{"compound": "BaMgAg", "space_group": "Pnma", "system": "(001) surface, 4.5 Å film", "method": "MACE-MPA-0 (machine-learned potential)", "surface energy [J/m²]": 0.38}
{"compound": "Sn3Ni2RhLa3", "space_group": "No. 189", "system": "(10-10)-oriented surface, 19.2 Å slab", "method": "HISS", "remark": "doubtful: it includes the strain energy of another functional's geometry", "surface energy [J/m²]": 1.16}
{"compound": "MgSrH4", "space_group": "No. 36", "system": "(010)-oriented surface, 19.9 Å slab", "method": "r2SCAN+rVV10", "remark": "doubtful: it includes the strain energy of another functional's geometry", "surface energy [J/m²]": 0.47}
{"compound": "Sn2Ta", "space_group": "No. 140", "system": "(101)-oriented surface, 8.6 Å slab", "method": "PET-OMat-S (machine-learned potential)", "surface energy [J/m²]": 0.99}
{"compound": "MgZr2N", "space_group": "R3m", "system": "(11-20) surface, 8.2 Å film", "method": "r2SCAN+rVV10", "surface energy [J/m²]": 1.87}
{"compound": "GaCo2V", "space_group": "No. 225", "system": "(110)-oriented surface, 4.0 Å slab", "method": "r2SCAN", "remark": "doubtful", "surface energy [J/m²]": 2.33}
{"compound": "Mo4Nb", "space_group": "No. 87", "system": "(100)-oriented surface, 3.5 Å slab", "method": "r2SCAN", "surface energy [J/m²]": 3.05}
{"compound": "Cs2NiCl5", "space_group": "I4mm", "system": "(100) surface, 18.0 Å film", "method": "HSE06", "surface energy [J/m²]": 0.11}
{"compound": "GaZnAsS", "space_group": "No. 160", "system": "(11-20)-oriented surface, 5.9 Å slab", "method": "HSE06", "surface energy [J/m²]": 0.59}
{"compound": "tetragonal CeC2", "space_group": "I4/mmm", "system": "(110) surface, 13.1 Å film", "method": "HSE06", "remark": "doubtful: it includes the strain energy of another functional's geometry", "surface energy [J/m²]": 0.81}
{"compound": "Al2Sr3Ge4", "space_group": "No. 12", "system": "(110)-oriented surface, 15.8 Å slab", "method": "BEEF-vdW", "remark": "doubtful: it includes the strain energy of another functional's geometry", "surface energy [J/m²]": 0.71}
{"compound": "Ag2Pd6Pt", "space_group": "No. 12", "system": "(100)-oriented surface, 4.1 Å slab", "method": "PET-MAD-S 1.6 (machine-learned potential)", "surface energy [J/m²]": 1.60}
{"compound": "Zn2HgCd2S5", "space_group": "No. 8", "system": "(010)-oriented surface, 7.9 Å slab", "method": "Stillinger-Weber (force field)", "surface energy [J/m²]": 0.95}
{"compound": "Ti4InGeC2", "space_group": "P-6m2", "system": "(11-20) surface, 7.7 Å film", "method": "HSE06", "remark": "doubtful: it includes the strain energy of another functional's geometry", "surface energy [J/m²]": 2.42}
{"compound": "In4Hf3", "space_group": "No. 127", "system": "(100)-oriented surface, 15.2 Å slab", "method": "HSE12", "remark": "doubtful: it includes the strain energy of another functional's geometry", "surface energy [J/m²]": 1.50}
{"compound": "AgCuIn2S4", "space_group": "I-42m", "system": "(100) surface, 11.3 Å film", "method": "r2SCAN", "surface energy [J/m²]": 0.98}